Formula, Space group, Case, Theory, Result
KNaTa2O6, "R-3, No. 148", -, r2SCAN, average volume per atom 14.0 Å³/atom
zinc metaborate (ZnB2O4), "I-4, No. 82", compare: mixture, LDA against the same mixture, formation energy with respect to competing phases (LDA) 20 meV/atom
Cs2Np2F13, "P-3, No. 147", -, r2SCAN, largest atom-resolved magnetic moment 1.38 Bohr magnetons; μ_0M_s 0.00 T; unsigned degree of spin polarisation at EF 0.0 %
BaCaThO4, "Pmc2_1, No. 26", -, HSE06, theoretical bandgap energy 4.76 eV
HfNiAl4, "Cmcm, No. 63", -, PBE, density 5.97 g cm⁻³; energy relative to competing phases 82 meV/atom; crystal binding energy relative to isolated atoms 4.56 eV atom⁻¹; DOS at EF 0.32 per eV per atom
WBeB, Pnma, -, r2SCAN, density 11.92 g cm⁻³; crystal binding energy relative to isolated atoms 6.30 eV atom⁻¹; DOS at EF 0.28 per eV per atom
Rh6Te, "P4/mmm, No. 123", -, PBE, magnetic moment per atom 0.00 Bohr magnetons per atom
NiInF6, "P312, No. 149", -, r2SCAN+U, magnetic moment per atom 0.00 Bohr magnetons per atom